Simulation summary

r²SCAN predicts that a Ga atom (bonded to 5 O; 2.45 Å from the defect) at interstitial H (charge -1; as a hydroxyl; nearest metals In at 2.3 Å, Ga at 2.5 Å, In at 2.5 Å, Ga at 2.8 Å and Zn at 3.0 Å) in a-InGaZnO4 obtained at a quenching rate of 3 K ps⁻¹ (remark: such values missed their lab check; a learned potential made the glass; metals trap two of the electrons, and in HSE06 such forms are almost never as stable as charge +1) has a quadrupole coupling C_Q of ⁷¹Ga of 21.1 MHz and a field-gradient asymmetry η of 0.29. r2SCAN+rVV10 predicts that the reaction CoCp(CO)2 → Co(C5H5)(CO)* + CO (CoCp(CO)2 = dicarbonyl(cyclopentadienyl)cobalt) at a full inhibitor layer of bis(dimethylamino)dimethylsilane (bound by SiMe2(NMe2)2 + H* → SiC4H12N* + C2H7N; 0.7 per nm²) on methylated a-SiO2 (SiOCH model) with 2.8 Si-CH3 and 1.4 OH per nm² (1.45 nm² of surface per supercell) (remark: one patch of a glass that a learned potential made; the slab may have a lower form) has a reacting Co-O distance at the transition state of 2.20 Å and a reacting Co-C distance at the transition state of 2.53 Å. PBEsol on HSE06 geometries predicts that substitutional Fe in diamond cubic elemental silicon (space group Fd-3m) (q = -1, S = 5/2, approximately Td symmetry) (remark: not a gapped ground state in this method) has a net spin on all the Fe atoms of 3.39 electrons and a net spin on all the Si atoms of 1.61 electrons. HSE predicts that a S-on-O substitution in m-hafnium dioxide (3-fold Hf-coordinated O site, mean distance 2.08 Å, total magnetic moment 1 μB for q = +5 and 0 μB for q = +4) (remark: it has rearranged away from the named sites; one charge is never the lowest (negative U); the same atoms are lower as another defect; an unsure charge correction; the host also self-traps holes; such barriers missed their lab check, and real ones can be far lower) has a classical capture barrier from the configuration-coordinate curves (hole capture at charge +4) of 0.22 eV and a Marcus capture barrier (hole capture at charge +4) of 0.18 eV. rev-vdW-DF2 predicts that loss of H from cyclo[C(CH(CH3)2)CH2CH2CH(CH3)CH2CH2]* to the surface, giving cyclo[C(CH(CH3)2)CH2CH2CH(CH3)CH2CH]* + H*, on Ru(10-11) (remark: this method missed its lab check) has an activation barrier from the adsorbed reactant of 0.07 eV. rev-vdW-DF2 gives an ordered monolayer of the thiol C8H18S (R-SH → RS* + ½ H2, R = octyl) on bare Ag(111) (4.63 molecules per nm², 1 per cell) (remark: without the metal adatoms that real thiolates bind) a number of gauche bonds in the tails of 0 per cell, a mean number of bonds to the surface of 2 per molecule and a mean bond length from the molecule's S to the surface's Ag of 2.52 Å.